Calculated properties

Task: estimate the optB86b-vdW on r2SCAN geometries result for Ca solute in cubic cobalt disilicide in Fm3̄m (rich limits set by the pure elements or spontaneous vacancies, ignoring other compounds) (remark: the same calculation in r2SCAN missed its lab check; this route is in doubt).
Answer: equilibrium Ea for Si-vacancy-assisted diffusion from the ground-state site, Co-rich 1.85 eV and Si-rich equilibrium activation enthalpy of diffusion via V_Si, with its most stable site as the zero of energy 2.52 eV

Q: What does RPBE on r2SCAN geometries give for Ag solute in orthorhombic titanium disilicide in Cmcm (rich limits set by the pure elements or spontaneous vacancies, ignoring other compounds) (remark: the same calculation in r2SCAN missed its lab check)?
A: The equilibrium Ea for Si-vacancy-assisted diffusion from the ground-state site, Ti-rich is 0.85 eV and the Si-rich equilibrium activation enthalpy of diffusion via V_Si, with its most stable site as the zero of energy is 1.54 eV.